r2SCAN run on MnW4 in No. 166, under 4.5 GPa pressure finished: DOS within ~0.2 eV of E_F = 0.971 states/eV per atom